Crystal & Symmetry & Case & Theory & Result \\
\hline
SnZnCu2S4 & No. 31 & Nb_Sn defect, substituted fraction x = 1/4 & r2SCAN & ΔE_sub -0.99 eV \\
MgAs2O6 & P-31m & neutral O vacancy, 27-atom cell & HSEsol & calculated maximum gap around the Fermi energy 2.889 eV; calculated highest occupied to lowest unoccupied eigenvalue gap 2.889 eV \\
CoSi (100) & No. 62 & 7.9 Å thin film & PBEsol & E_surf 3.16 J m⁻² \\
CuLi5 & No. 38 & - & HSE06 & V/N 17.2 Å³ per atom \\
AlPd6Fe & No. 123 & neutral V_Fe defect, cell size N_atoms = 32 & r2SCAN+rVV10 & electronic DOS in a window of about ±0.4 eV centered on the Fermi energy 0.765 states/eV per atom; spin polarization ratio near the Fermi energy -15.69 %; M_tot per cell 14.69 μB; largest atomic spin magnetic moment 3.607 μB \\
Co4SnSb12 & Im-3 & - & r2SCAN+rVV10 & electronic DOS in a window of about ±0.4 eV centered on the Fermi energy 0.314 states/eV per atom \\
PtSn2TaSe8 & No. 6 & sheet, 2L & r2SCAN+D3(BJ) & cleaving energy 0.35 J m⁻² \\
PtCo2Rh & No. 123 & neutral V_Rh defect, 32-atom supercell, elemental reference states & r2SCAN & defect formation enthalpy ΔHf 1.73 eV \\